Calculated properties

compound	system	functional	remark	F–C bond length [Å]	distance from adsorbate F to the bonded surface Hf atom [Å]	perpendicular height above the outermost heavy atom of the adsorbate-free substrate [Å]
non-crystalline HfO2 carrying 6.7 OH per nm² of surface	F atom (bonded to C, and to Hf of the surface) of intact adsorbed CH3F, adsorption density 0.84 nm⁻²	r2SCAN+rVV10	one small patch, and a learned potential made the glass	1.42	2.42	-1.3